First-principles data

SiH3/Cu(111) (A = 0.9 nm²) was studied in optB88-vdW//rev-vdW-DF2, where its average formation energy per adsorbate at a coverage of 7.8 nm⁻², relative to gas-phase SiH4 and H2 equals -0.20 eV. the P* adlayer on NiSi(010) (Ni/Si termination, b < a < c) (A = 1.16 nm²) was studied in optB88-vdW//rev-vdW-DF2 (remark: not checked against measurements), where its average formation energy per adsorbate at a coverage of 14.7 nm⁻², relative to gas-phase PH3 and H2 equals -0.56 eV. the Mo(321) surface with a cyclopentadienyl adlayer (A = 1.67 nm²) was studied in RPBE//rev-vdW-DF2 (remark: not checked against measurements), where its average formation energy per adsorbate at a coverage of 4.2 nm⁻², relative to gas-phase CH4 and H2 equals 6.25 eV. Within RPBE//rev-vdW-DF2, CHC(ads) on RhAl(110), mixed Al–Rh termination (A = 1.01 nm²) (remark: not checked against measurements) is found to have an average formation energy per adsorbate at a coverage of 8.9 nm⁻², relative to gas-phase CH4 and H2 of 4.66 eV and an average formation energy per adsorbate at a coverage of 11.9 nm⁻², relative to gas-phase CH4 and H2 of 5.15 eV. Within optB88-vdW//rev-vdW-DF2, Al-terminated Al3Ti(110) with an adlayer of CH3CH(CH3)O (A = 1.4 nm²) (remark: not checked against measurements; the surface itself rearranges) is found to have an average formation energy per adsorbate at a coverage of 5.7 nm⁻², relative to gas-phase CH4, H2O and H2 of 0.83 eV. an adlayer of atomic P on Ni-terminated δ-Ni2Si(100) (axes b < a < c) (1.05 nm² cell) was studied in rev-vdW-DF2 (remark: not checked against measurements), where its average formation energy per adsorbate at a coverage of 1.0 nm⁻², relative to gas-phase PH3 and H2 equals -1.37 eV, its average formation energy per adsorbate at a coverage of 3.8 nm⁻², relative to gas-phase PH3 and H2 equals -1.15 eV, its average formation energy per adsorbate at a coverage of 5.7 nm⁻², relative to gas-phase PH3 and H2 equals -1.08 eV, its average formation energy per adsorbate at a coverage of 7.6 nm⁻², relative to gas-phase PH3 and H2 equals -0.97 eV, its average formation energy per adsorbate at a coverage of 9.6 nm⁻², relative to gas-phase PH3 and H2 equals -0.90 eV and its average formation energy per adsorbate at a coverage of 13.4 nm⁻², relative to gas-phase PH3 and H2 equals -0.68 eV. Within r²SCAN+rVV10//rev-vdW-DF2, CH3O-covered Mo/Si-terminated tetragonal MoSi2(110) (A = 1.25 nm²) (remark: not checked against measurements) is found to have an average formation energy per adsorbate at a coverage of 0.8 nm⁻², relative to gas-phase CH4, H2O and H2 of 0.29 eV, an average formation energy per adsorbate at a coverage of 2.4 nm⁻², relative to gas-phase CH4, H2O and H2 of 0.33 eV, an average formation energy per adsorbate at a coverage of 4.0 nm⁻², relative to gas-phase CH4, H2O and H2 of 0.39 eV, an average formation energy per adsorbate at a coverage of 5.6 nm⁻², relative to gas-phase CH4, H2O and H2 of 0.44 eV, an average formation energy per adsorbate at a coverage of 6.4 nm⁻², relative to gas-phase CH4, H2O and H2 of 0.48 eV and an average formation energy per adsorbate at a coverage of 7.2 nm⁻², relative to gas-phase CH4, H2O and H2 of 0.50 eV. an adlayer of RhCp on Rh(111) (A = 1.57 nm²) was studied in RPBE//rev-vdW-DF2 (remark: not checked against measurements), where its adsorbate formation energy averaged over the layer, 5.7 nm⁻², with chemical potentials set by Rh(s), CH4(g) and H2(g) equals 7.86 eV. Within optB88-vdW//rev-vdW-DF2, NH(ads) on IrAl(110), mixed Al–Ir termination (A = 1.02 nm²) (remark: not checked against measurements; the surface itself rearranges) is found to have an average formation energy per adsorbate at a coverage of 9.8 nm⁻², relative to gas-phase NH3 and H2 of -0.13 eV, an average formation energy per adsorbate at a coverage of 11.7 nm⁻², relative to gas-phase NH3 and H2 of 0.05 eV, an average formation energy per adsorbate at a coverage of 12.7 nm⁻², relative to gas-phase NH3 and H2 of 0.14 eV and an average formation energy per adsorbate at a coverage of 13.7 nm⁻², relative to gas-phase NH3 and H2 of 0.24 eV. a NH2 adsorbate layer on Si-terminated IrSi(011), indexed with b < a < c (A = 1.57 nm²) was studied in RPBE//rev-vdW-DF2 (remark: not checked against measurements; the surface itself rearranges; may be far too high, as forms that rebuild the surface were set aside), where its average formation energy per adsorbate at a coverage of 14.6 nm⁻², relative to gas-phase NH3 and H2 equals 0.55 eV. Within RPBE//rev-vdW-DF2, the CH-covered Si-terminated C49-TiSi2(021) surface (cell axes a < c < b) (A = 1.36 nm²) (remark: not checked against measurements; the surface itself rearranges) is found to have an average formation energy per adsorbate at a coverage of 9.6 nm⁻², relative to gas-phase CH4 and H2 of 1.80 eV, an average formation energy per adsorbate at a coverage of 11.1 nm⁻², relative to gas-phase CH4 and H2 of 1.88 eV and an average formation energy per adsorbate at a coverage of 11.8 nm⁻², relative to gas-phase CH4 and H2 of 1.98 eV. adsorbed atomic cobalt on Co/Si-terminated CoSi2(110) (A = 1.21 nm²) was studied in RPBE//rev-vdW-DF2 (remark: not checked against measurements; the surface itself rearranges; lies above a mixture of thinner and denser layers in rev-vdW-DF2), where its mean energy of formation per adsorbate from Co(s) at 9.9 per nm² equals -0.07 eV and its mean energy of formation per adsorbate from Co(s) at 14.8 per nm² equals 0.13 eV.